Compound & Symmetry & Theory & Result \\
\hline
zincblende cuprous chloride & F-43m & derived from VASP (SCAN) and from the RPA on formation and cohesion (on r2SCAN's orbitals) & formation energy difference (RPA − DFT) -0.10 eV/atom \\
Li2Si2O5·10H2O & Cc & DFT-HSE06 & calculated smallest direct gap 3.98 eV \\
ordered Ge0.625Si0.375O2 & Cmmm & a learned potential, quasi-harmonic to first order, on a structure that the potential relaxed and DFT didn't & mean linear thermal expansivity at 300 K calculated with a machine-learned force field (MLFF) 4.3 ppm/K; average linear CTE (300–1000 K, MLIP) 6.0 ppm/K; average Grüneisen parameter at 300 K from a machine-learning potential 1.17; (∂P/∂T)_V at 300 K from a machine-learned interatomic potential 3.49 MPa/K; linear thermal expansion coefficient along the a axis at 300 K from a machine-learning potential 5.7 ppm/K; b-axis CTE at 300 K (ML potential) 5.2 ppm/K \\
Mo3GaC2 & P-6m2 & DFT-r2SCAN & mean atomic volume 12.1 Å³ per atom \\